Calculated properties

| crystal | space group | case | method | remark | net magnetic moment μ [μB/atom] |
|---|---|---|---|---|---|
| Ag1 Co4 Ni3 | P3m1 | -1.5% (0001) biaxial strain | HSEsol | doubtful: the run may have ended in a false, metastable or unconverged electronic or spin state | 1.31 |
| Hf1 O8 Ta1 Ti2 | C2/m | - | DFT (PBEsol) | - | 0.08 |